DFT results

formula & symmetry & functional & ρ [g/cm³] & energy above the lowest-energy combination of other phases [meV per atom] & E_coh [eV/atom] & DOS(E_F) [per eV per atom] \\
\hline
ScHfAl3C4 & P63mc & DFT (r2SCAN) & 5.50 & 40 & 6.32 & 0.08 \\
tetragonal CaZn2Si2 & I4/mmm & DFT-PBE & 4.12 & 11 & 2.94 & 0.19 \\